Calculated properties

compound  functional  remark  site-to-site jump frequency per path along the easiest direction at 25 °C [s⁻¹]  site-to-site jump frequency per path along the easiest direction at 100 °C [s⁻¹]  site-to-site jump frequency per path along the easiest direction at 250 °C [s⁻¹]  site-to-site jump frequency per path along the easiest direction at 400 °C [s⁻¹]
single Co adatom on the Ta(110) surface whose outermost layer is one-quarter Au  transition-state theory on RPBE with r2SCAN+rVV10's prefactor  not checked against measurements; the added element's arrangement is assumed  0.0042  4.2  11000  910000